## ZnAs2 (P21/c), holes
r2SCAN + spin-orbit coupling results
remark: The undoped crystal's own electrons and holes change the coefficient by 10 μV/K or more up to 10¹⁸ per cm³ at 600 K and up to 10¹⁹ at 900 K, and the second set's often at heavier doping and lower temperature too. Those values hang on the gap, and on giving electrons and holes the same relaxation time. r2SCAN usually makes a gap too narrow. HSE06 gives these bands a gap of 0.91 eV
Seebeck coefficient at 300 K (doping 1e+18 per cm³): 464 μV/K
Seebeck coefficient at 300 K (doping 1e+19 per cm³): 270 μV/K
Seebeck coefficient at 300 K (doping 1e+20 per cm³): 100 μV/K
Seebeck coefficient at 300 K (doping 1e+21 per cm³): 24 μV/K

## guanidinium tribromocadmate (CdCN$_{3}$H$_{6}$Br$_{3}$) (C2/c, no. 15), valence-band holes
HSE06 + spin-orbit coupling results
Seebeck coefficient at 300 K (doping 1e+18 per cm³): 715 μV/K
Seebeck coefficient at 300 K (doping 1e+19 per cm³): 517 μV/K
Seebeck coefficient at 300 K (doping 1e+20 per cm³): 318 μV/K
Seebeck coefficient at 300 K (doping 1e+21 per cm³): 113 μV/K

## Ba2SrSeO6 (Fm-3m), holes
r2SCAN + spin-orbit coupling results
Seebeck coefficient at 300 K (doping 1e+18 per cm³): 776 μV/K
Seebeck coefficient at 300 K (doping 1e+19 per cm³): 578 μV/K
Seebeck coefficient at 300 K (doping 1e+20 per cm³): 380 μV/K
Seebeck coefficient at 300 K (doping 1e+21 per cm³): 191 μV/K

## palladium monoselenide (PdSe) (P4$_{2}$/m, no. 84), valence-band holes
r2SCAN + spin-orbit coupling results
remark: The undoped crystal's own electrons and holes change the coefficient by 10 μV/K or more up to 10²⁰ per cm³ at 300 K, up to 10²¹ at 600 K and up to 10²¹ at 900 K, and the second set's often at heavier doping and lower temperature too. Those values, of which some even have their sign reversed, hang on the overlap, and on giving electrons and holes the same relaxation time. r2SCAN can close a real gap. HSE06 gives these bands a gap of 0.29 eV
Seebeck coefficient at 300 K (doping 1e+18 per cm³): 10 μV/K
Seebeck coefficient at 300 K (doping 1e+19 per cm³): 16 μV/K
Seebeck coefficient at 300 K (doping 1e+20 per cm³): 56 μV/K
Seebeck coefficient at 300 K (doping 1e+21 per cm³): 74 μV/K